DFT results

DFT (r2SCAN) gives Ag5GaSr6 (space group No. 71) an intraband plasma frequency of 3.90 eV, a √⟨v_F²⟩ of 4.96 ×10⁵ m/s, a ρ0λ product of 17.3 ×10⁻¹⁶ Ω m², a minimum plasma energy ħω_p of 3.42 eV, a largest principal plasma frequency of 4.26 eV and a ρ0λ along the best axis of 14.7 ×10⁻¹⁶ Ω m².

r²SCAN+rVV10 predicts that Sr5Sb3 (space group P63/mcm) has an intraband plasma frequency of 0.34 eV, a √⟨v_F²⟩ of 2.13 ×10⁵ m/s, a minimum plasma energy ħω_p of 0.21 eV, a largest principal plasma frequency of 0.50 eV, a ρ0λ along the best axis of 549 ×10⁻¹⁶ Ω m² and a transport spin polarization of -36 %.

DFT (r2SCAN) gives C3N3Si2Ti8 (space group No. 164) an intraband plasma frequency of 3.15 eV, a √⟨v_F²⟩ of 3.66 ×10⁵ m/s, a ρ0λ product of 20.7 ×10⁻¹⁶ Ω m², a minimum plasma energy ħω_p of 1.85 eV, a largest principal plasma frequency of 3.63 eV and a ρ0λ along the best axis of 16.0 ×10⁻¹⁶ Ω m².

DFT (r2SCAN) gives Ba2Ag2Au (space group Amm2) an intraband plasma frequency of 3.12 eV, a √⟨v_F²⟩ of 4.75 ×10⁵ m/s, a ρ0λ product of 26.6 ×10⁻¹⁶ Ω m², a minimum plasma energy ħω_p of 2.94 eV, a largest principal plasma frequency of 3.38 eV and a ρ0λ along the best axis of 23.5 ×10⁻¹⁶ Ω m².

DFT (r2SCAN) gives Al6Fe5Mn (space group No. 65) an intraband plasma frequency of 2.83 eV, a √⟨v_F²⟩ of 3.40 ×10⁵ m/s, a ρ0λ product of 21.8 ×10⁻¹⁶ Ω m², a minimum plasma energy ħω_p of 2.64 eV, a largest principal plasma frequency of 3.01 eV and a ρ0λ along the best axis of 19.4 ×10⁻¹⁶ Ω m².

DFT (r2SCAN) gives Ca5InPd2 (space group No. 140) an intraband plasma frequency of 2.04 eV, a √⟨v_F²⟩ of 4.17 ×10⁵ m/s, a ρ0λ product of 52.2 ×10⁻¹⁶ Ω m², a minimum plasma energy ħω_p of 1.99 eV, a largest principal plasma frequency of 2.07 eV and a ρ0λ along the best axis of 50.5 ×10⁻¹⁶ Ω m².

DFT (r2SCAN) gives Ba3Pt3Zn (space group No. 12) an intraband plasma frequency of 2.11 eV, a √⟨v_F²⟩ of 3.51 ×10⁵ m/s, a ρ0λ product of 42.7 ×10⁻¹⁶ Ω m², a minimum plasma energy ħω_p of 1.65 eV, a largest principal plasma frequency of 2.39 eV and a ρ0λ along the best axis of 33.3 ×10⁻¹⁶ Ω m².

DFT (r2SCAN) predicts that Al2Pt3ZnZr3 (space group No. 38) has an intraband plasma frequency of 3.47 eV, a √⟨v_F²⟩ of 3.86 ×10⁵ m/s, a ρ0λ product of 18.7 ×10⁻¹⁶ Ω m², a minimum plasma energy ħω_p of 1.33 eV, a largest principal plasma frequency of 5.55 eV and a ρ0λ along the best axis of 8.04 ×10⁻¹⁶ Ω m².

r²SCAN+rVV10 gives Br7Cu2Fr3 (space group No. 139) an intraband plasma frequency of 2.02 eV, a √⟨v_F²⟩ of 4.59 ×10⁵ m/s, a ρ0λ product of 56.0 ×10⁻¹⁶ Ω m², a minimum plasma energy ħω_p of 0.18 eV, a largest principal plasma frequency of 2.47 eV and a ρ0λ along the best axis of 37.5 ×10⁻¹⁶ Ω m².

DFT (r2SCAN) gives As2V3 (space group No. 12) an intraband plasma frequency of 1.57 eV, a √⟨v_F²⟩ of 1.77 ×10⁵ m/s, a ρ0λ product of 38.1 ×10⁻¹⁶ Ω m², a minimum plasma energy ħω_p of 1.25 eV, a largest principal plasma frequency of 1.78 eV and a ρ0λ along the best axis of 30.9 ×10⁻¹⁶ Ω m².

DFT (r2SCAN) gives Sr2CaCu9 (space group R-3m) an intraband plasma frequency of 4.10 eV, a √⟨v_F²⟩ of 4.76 ×10⁵ m/s, a ρ0λ product of 16.2 ×10⁻¹⁶ Ω m², a minimum plasma energy ħω_p of 3.90 eV, a largest principal plasma frequency of 4.47 eV and a ρ0λ along the best axis of 14.3 ×10⁻¹⁶ Ω m².

DFT (r2SCAN) predicts that NiY4Zn (space group No. 216) has an intraband plasma frequency of 1.71 eV, a √⟨v_F²⟩ of 1.77 ×10⁵ m/s and a ρ0λ product of 34.0 ×10⁻¹⁶ Ω m².

r²SCAN+rVV10 gives NiPtTe3 (space group R-3m) an intraband plasma frequency of 3.37 eV, a √⟨v_F²⟩ of 5.16 ×10⁵ m/s, a ρ0λ product of 23.4 ×10⁻¹⁶ Ω m², a minimum plasma energy ħω_p of 2.09 eV, a largest principal plasma frequency of 3.85 eV and a ρ0λ along the best axis of 18.3 ×10⁻¹⁶ Ω m².

r²SCAN+rVV10 predicts that H2Te (space group No. 11) has an intraband plasma frequency of 5.89 eV, a √⟨v_F²⟩ of 14.0 ×10⁵ m/s, a ρ0λ product of 20.3 ×10⁻¹⁶ Ω m², a minimum plasma energy ħω_p of 0.25 eV, a largest principal plasma frequency of 8.02 eV and a ρ0λ along the best axis of 12.4 ×10⁻¹⁶ Ω m².

r²SCAN+rVV10 predicts that MnSe2 (space group No. 166) has an intraband plasma frequency of 1.96 eV, a √⟨v_F²⟩ of 3.56 ×10⁵ m/s, a ρ0λ product of 48.0 ×10⁻¹⁶ Ω m², a minimum plasma energy ħω_p of 1.70 eV, a largest principal plasma frequency of 2.07 eV and a ρ0λ along the best axis of 43.1 ×10⁻¹⁶ Ω m².

DFT (r2SCAN) predicts that AsAu7Ba2 (space group No. 115) has an intraband plasma frequency of 2.69 eV, a √⟨v_F²⟩ of 5.23 ×10⁵ m/s, a ρ0λ product of 37.8 ×10⁻¹⁶ Ω m², a minimum plasma energy ħω_p of 2.05 eV, a largest principal plasma frequency of 2.96 eV and a ρ0λ along the best axis of 32.6 ×10⁻¹⁶ Ω m².

DFT (r2SCAN) gives B2CuTi2 (space group No. 65) an intraband plasma frequency of 3.93 eV, a √⟨v_F²⟩ of 4.26 ×10⁵ m/s, a ρ0λ product of 14.0 ×10⁻¹⁶ Ω m², a minimum plasma energy ħω_p of 3.21 eV, a largest principal plasma frequency of 4.68 eV and a ρ0λ along the best axis of 9.79 ×10⁻¹⁶ Ω m².

DFT (r2SCAN) gives As3La2Rh4Sn (space group No. 115) an intraband plasma frequency of 3.42 eV, a √⟨v_F²⟩ of 3.42 ×10⁵ m/s, a ρ0λ product of 15.7 ×10⁻¹⁶ Ω m², a minimum plasma energy ħω_p of 2.69 eV, a largest principal plasma frequency of 3.73 eV and a ρ0λ along the best axis of 13.6 ×10⁻¹⁶ Ω m².

DFT (r2SCAN) gives BiMg3N (space group No. 12) an intraband plasma frequency of 4.99 eV, a √⟨v_F²⟩ of 9.87 ×10⁵ m/s, a ρ0λ product of 21.4 ×10⁻¹⁶ Ω m², a minimum plasma energy ħω_p of 1.87 eV, a largest principal plasma frequency of 6.18 eV and a ρ0λ along the best axis of 15.0 ×10⁻¹⁶ Ω m².

DFT (r2SCAN) predicts that VFe5Al4 (space group P4/mmm) has an intraband plasma frequency of 2.20 eV, a √⟨v_F²⟩ of 2.77 ×10⁵ m/s, a ρ0λ product of 30.5 ×10⁻¹⁶ Ω m², a minimum plasma energy ħω_p of 1.76 eV, a largest principal plasma frequency of 2.39 eV and a ρ0λ along the best axis of 25.3 ×10⁻¹⁶ Ω m².

DFT (r2SCAN) predicts that LaCoGa3 (space group I4mm) has an intraband plasma frequency of 2.92 eV, a √⟨v_F²⟩ of 4.46 ×10⁵ m/s, a ρ0λ product of 27.5 ×10⁻¹⁶ Ω m², a minimum plasma energy ħω_p of 2.55 eV, a largest principal plasma frequency of 3.08 eV and a ρ0λ along the best axis of 25.1 ×10⁻¹⁶ Ω m².

DFT (r2SCAN) gives Ti2Fe3Zn (space group P63/mmc) an intraband plasma frequency of 3.55 eV, a √⟨v_F²⟩ of 2.98 ×10⁵ m/s, a ρ0λ product of 13.2 ×10⁻¹⁶ Ω m², a minimum plasma energy ħω_p of 3.00 eV, a largest principal plasma frequency of 4.45 eV and a ρ0λ along the best axis of 9.30 ×10⁻¹⁶ Ω m².

DFT (r2SCAN) predicts that Pt2YZn2 (space group No. 139) has an intraband plasma frequency of 5.50 eV, a √⟨v_F²⟩ of 7.20 ×10⁵ m/s, a ρ0λ product of 12.2 ×10⁻¹⁶ Ω m², a minimum plasma energy ħω_p of 5.39 eV, a largest principal plasma frequency of 5.72 eV and a ρ0λ along the best axis of 12.1 ×10⁻¹⁶ Ω m².

DFT (r2SCAN) gives Al9La3Rh2 (space group No. 71) an intraband plasma frequency of 2.54 eV, a √⟨v_F²⟩ of 3.63 ×10⁵ m/s, a ρ0λ product of 30.7 ×10⁻¹⁶ Ω m², a minimum plasma energy ħω_p of 2.31 eV, a largest principal plasma frequency of 2.94 eV and a ρ0λ along the best axis of 23.8 ×10⁻¹⁶ Ω m².